First-principles data

When KSnFI2 (P21/m) (+1.5% biaxial strain in the (001) plane) is calculated with r2SCAN+D3(BJ), the E(ε) − E(0) is 1.264 meV/atom and the mean in-plane normal stress in the tension-positive convention is 0.412 GPa.
When InSiCN (No. 156) is calculated with GGA-PBEsol, the low-frequency dielectric constant is 11.5.
We ran HSE on TlSe-type InGaSe2 (I4/mcm) and found that its theoretical bandgap is 0.00 eV.
When Ti2ZnN (No. 63) is calculated with HSE, the theoretical bandgap is 0.00 eV.
We ran PET-MAD-S 1.6 (machine-learned potential) on GaAlBNAs2 (Cm) (remark: doubtful: the cell and its end members may not have kept one structure) and found that its mixing enthalpy with respect to P3m1 GaB2NAs2 and P3m1 GaAl2NAs2 is 101.1 meV/atom.
We ran GFN1-xTB (tight binding) on TiSe2 (titanium diselenide) (No. 160) (remark: doubtful: it relaxed to a cell whose proportions differ from the given one's by over 8%; without LO-TO splitting) and found that its highest phonon wavenumber at q = 0 (without LO–TO splitting) is 265 cm^-1.
When ordered Hf0.5Ti0.5SiO4 (No. 21) ([010] axis strained uniaxially by -0.75%) is calculated with r²SCAN, the cell volume per atom is 10.6 Å^3/atom.
In experiments on MgGa2 (phase not stated), the formation enthalpy is -27.72 kJ/mol, or -0.09575 eV/atom (derived from measured fusion and liquid mixing enthalpies, fusion and mixing calorimetry). When MgGa2 (P-62m) is calculated with LDA, the ΔEf is -0.06 eV/atom.
When ordered NbW0.25Mo0.75 (No. 123) is calculated with r²SCAN, the cell volume per atom is 16.7 Å^3/atom.
We ran mBEEF on ordered Ba0.25Sr0.5Ca0.25Se (No. 10) ([100] axis strained uniaxially by -1%) and found that its E(ε) − E(0) is 0.667 meV/atom and its longitudinal stress in uniaxial tension (+) or compression (−) is -0.642 GPa.
When Ba2MgCdZn2Se6 (C2/m) is calculated with GGA-PBEsol (remark: without LO-TO splitting), the highest phonon wavenumber at q = 0 (without LO–TO splitting) is 245 cm^-1.
When ordered TaSi0.5Ge0.5 (No. 10) is calculated with r²SCAN, the cell volume per atom is 16.1 Å^3/atom.
When Sc2ZrRu3Si3 (No. 38) is calculated with mBEEF, the ΔEf is -0.94 eV/atom.
When M'-lutetium tantalate is calculated with RS-DDH, the theoretical bandgap is 6.27 eV.
We ran BEEF-vdW on SrPd2Zn (R-3m) and found that its ΔEf is -0.61 eV/atom.
When HfZrLiAg (No. 99) is calculated with r²SCAN, the ρ0 × λ (∥ c) is 24.08 10⁻¹⁶ Ω m².